Simulation summary

r2SCAN meta-GGA run on SrCaSn2 (Pmc2_1) finished: number of electrons in occupied 5s states per Sn atom = 1.6, occupied Sn 5s band center relative to the Fermi level = -7.53 eV, number of electrons in occupied 5p states per Sn atom = 3.6, occupied Sn 5p band center relative to the Fermi level = -2.25 eV
r²SCAN+rVV10 run on Rb3CaHg2Cl9 (P-3m1) finished: number of electrons in occupied 4p states per Rb atom = 6.0, occupied Rb 4p band center relative to the valence band maximum = -9.30 eV, number of electrons in occupied 5d states per Hg atom = 10, occupied Hg 5d band center relative to the valence band maximum = -5.38 eV, number of electrons in occupied 3p states per Cl atom = 5.7, occupied Cl 3p band center relative to the valence band maximum = -1.59 eV
r2SCAN meta-GGA run on CsK2Ga9 (I-4m2) finished: number of electrons in occupied 4p states per Ga atom = 2.2, occupied Ga 4p band center relative to the valence band maximum = -3.14 eV
r2SCAN meta-GGA run on PdPt14Zn (Amm2) finished: number of electrons in occupied 4d states per Pd atom = 9.3, occupied Pd 4d band center relative to the Fermi level = -2.90 eV, number of electrons in occupied 5d states per Pt atom = 9.0, occupied Pt 5d band center relative to the Fermi level = -3.37 eV, number of electrons in occupied 3d states per Zn atom = 10, occupied Zn 3d band center relative to the Fermi level = -7.19 eV
r2SCAN meta-GGA run on Fe4Ni (Fmmm) finished: number of electrons in occupied 3d states per Fe atom = 6.8, occupied Fe 3d band center relative to the Fermi level = -2.48 eV, number of electrons in occupied 3d states per Ni atom = 8.8, occupied Ni 3d band center relative to the Fermi level = -2.34 eV
r²SCAN+rVV10 run on C6H9Cl3O (P2_1/c) finished: number of electrons in occupied 2p states per C atom = 2.8, occupied C 2p band center relative to the valence band maximum = -4.72 eV, number of electrons in occupied 1s states per H atom = 0.7, occupied H 1s band center relative to the valence band maximum = -4.98 eV, number of electrons in occupied 2p states per O atom = 4.6, occupied O 2p band center relative to the valence band maximum = -3.30 eV
r2SCAN meta-GGA run on MgNiCu2 (P4/mmm) finished: number of electrons in occupied 3d states per Ni atom = 9.1, occupied Ni 3d band center relative to the Fermi level = -1.53 eV, number of electrons in occupied 3d states per Cu atom = 9.8, occupied Cu 3d band center relative to the Fermi level = -3.22 eV
r²SCAN+rVV10 run on Cs2KPmCl6 (P2_1/c) finished: number of electrons in occupied 5p states per Cs atom = 6.0, occupied Cs 5p band center relative to the valence band maximum = -5.63 eV, number of electrons in occupied 3p states per K atom = 6.0, occupied K 3p band center relative to the valence band maximum = -10.63 eV, number of electrons in occupied 5d states per Pm atom = 1.6, number of electrons in occupied 3p states per Cl atom = 5.6